Simulation summary

amorphous InGaZnO4 (cooled at 270 K/ps), O atom (bonded to 2 In and 1 Zn; 2.90 Å from the defect) (the higher in shift of 2 such) at an O vacancy (charge 0; the missing O was bonded to 1 In, 2 Ga and 1 Zn; nearest metals In at 1.2 Å, Ga at 1.7 Å, Ga at 2.3 Å, Zn at 2.6 Å and In at 3.6 Å)
functional: r2SCAN meta-GGA
remark: not checked against measurements; a learned potential made the glass; with the core hole its sign may differ
initial-state O 1s binding-energy shift (relative to its element's mean in the defect-free film): -0.02 eV
initial-state O 1s binding-energy shift (relative to the same atom without the defect): 0.15 eV